Computed values

rhombohedral LaAlO3 (10-14) on a perovskite YScO3 (100) substrate by r²SCAN+rVV10 with HSE06 band edges -> ΔE_v (film relative to the substrate) -0.0704 eV, ΔE_c (film relative to the substrate) -1.13 eV